Ba2AlTaO6 (No. 225) was studied in DFT-PBEsol, where its bulk modulus equals 176 GPa. Within DFT-HSE06, BiAlO3 (No. 161) (using the InAlO3 cell parameters) is found to have a calculated band gap of 3.89 eV. Within DFT-r2SCAN, HfMo (No. 227) is found to have a volume of 18.1 Å³/atom. Na2BaP2 (No. 139) was studied in MN15, where its calculated band gap equals 1.93 eV. Within DFT-HSE06, MgZnGe (F-43m) is found to have a volume of 18.9 Å³/atom. Experimentally, unstrained Ga0.2In0.8P (alloy, F-43m) has a band gap of 1.54 eV (single crystal, 300 K, direct, absorption). Within revTPSS, In4GaP5 (R3m) (on the lattice of In4GaAs5) is found to have a calculated smallest direct gap of 0.145 eV. NiAgIn (No. 216) was studied in DFT-HSE06 (remark: without LO-TO splitting), where its highest zone-center phonon frequency equals 193 cm-1. Cs2Mg2PAs (No. 99) was studied in DFT (LDA), where its calculated band gap equals 1.18 eV. SnGeO2 (No. 7) was studied in DFT-HSE06 (remark: doubtful: it includes the strain energy of another functional's geometry), where its energy of mixing from GeO and SnO in the Pca21 structure equals -10.95 meV/atom. Rh4Ni (No. 87) (at 2.5 GPa) was studied in SG4, where its density of states within about 0.2 eV of the Fermi level equals 1.469 states/eV per atom. Within vdW-DF, ScRuNiZn (No. 47) (remark: doubtful: it includes the strain energy of another functional's geometry) is found to have a formation energy of -0.45 eV/atom. Within DFT-HSE06, TiCu (No. 11) (using the TiPt cell parameters) is found to have a calculated band gap of 0.00 eV. Within SCAN+rVV10, YAgTe2 (No. 113) is found to have a calculated band gap of 1.02 eV. CdHg2Zn2Te5 (No. 119) was studied in Stillinger-Weber (force field), where its bulk modulus equals 46 GPa. B2NP (No. 122) was studied in DFT-PBEsol, where its hole mass (harmonic mean over directions) equals 0.776 m_e, its shear modulus (Hill average) equals 225.2 GPa, its Young's modulus (Hill average) equals 516.3 GPa, its elastic constant C11 equals 494.3 GPa and its elastic constant C12 equals 117.1 GPa. Within BEEF-vdW, FrBe2BO3F2 (No. 155) (remark: without LO-TO splitting) is found to have a highest zone-center phonon frequency of 1242 cm-1. Within DFT (LDA), Ag2ZnIn (No. 69) is found to have a calculated band gap of 0.00 eV. In the lab, TiRh3 (Pm-3m) shows a band gap of 0 eV (a metal, no gap). L12 TiRh3 was studied in PBEsol+DMFT, where its calculated band gap equals 0.00 eV. InGa4P3Sb2 (No. 160) was studied in OFR2, where its formation energy equals -0.26 eV/atom. Within vdW-DF3-opt2, HfTiMoCu (No. 99) is found to have a density of states within about 0.2 eV of the Fermi level of 0.902 states/eV per atom and a mean Fermi velocity of 3.450 10⁵ m/s. BaSrAl4S4Se4 (No. 21) (at 4 GPa) was studied in DFT (LDA), where its calculated band gap equals 3.00 eV. Within PBEsol+SOC, YAu2In (No. 225) (using the ZrAu2In cell parameters) is found to have a density of states within about 0.2 eV of the Fermi level of 0.386 states/eV per atom. Within DFT-r2SCAN, TiTaNb2 (No. 47) (using the TiTaW2 cell parameters) is found to have a density of states within about 0.2 eV of the Fermi level of 1.418 states/eV per atom, a mean Fermi velocity of 4.473 10⁵ m/s, a Drude plasma energy (mean over directions) of 7.882 eV and a resistivity times mean free path, ρλ (mean over directions) of 4.453 10⁻¹⁶ Ω m². Al4P3Sb (R3m) (+1.2% uniaxial strain along [0001]) was studied in DFT-r2SCAN (remark: without LO-TO splitting), where its highest zone-center phonon frequency equals 452 cm-1. Within DFT (LDA), Cs2AgRhCl6 (No. 164) (-2% isotropic strain within the (10-10) plane) is found to have a calculated band gap of 1.15 eV. Within DFT-PBEsol, Cu2AgSn2 (No. 164) (remark: doubtful) is found to have a density of states within about 0.2 eV of the Fermi level of 0.377 states/eV per atom. Cs3RbI4 (No. 65) was studied in MS1, where its formation energy equals -1.74 eV/atom. ScZrMn4 (F-43m) was studied in DFT-HSE06 (remark: doubtful), where its bulk modulus equals 71 GPa. Within DFT-PBEsol, PtCuPS2 (No. 36) is found to have a shear modulus (Hill average) of 52.46 GPa, a Young's modulus (Hill average) of 139.4 GPa, a Poisson's ratio (Hill average) of 0.329, a longitudinal speed of sound in a polycrystal of 5.332 km/s, a transverse speed of sound in a polycrystal of 2.693 km/s and an elastic Debye temperature of 355.0 K. Measurements on SrWO4 (tetragonal, I41/a) find a formation enthalpy of -1639.7 kJ/mol (298 K). Within RPA@r²SCAN, SrWO4 (No. 13) (remark: doubtful: it includes the strain energy of another functional's geometry) is found to have a formation energy of -2.75 eV/atom. Within rev-vdW-DF2, La4CuZn (P4/mmm) (remark: doubtful: it includes the strain energy of another functional's geometry) is found to have a formation energy of -0.15 eV/atom. PtRh2 (I4/mmm) was studied in SCAN, where its volume equals 13.9 Å³/atom.